SevenNet-l3i5 (machine-learned potential) run on Y2Sc2InN5 (I4/mmm, No. 139), +0.5% biaxial strain in the (001) plane finished: volume = 13.4 Å³ per atom
GGA-PBEsol run on HfZr2Ni3Al3 (Amm2), +1.5% biaxial strain in the (001) plane finished: volume = 15.7 Å³ per atom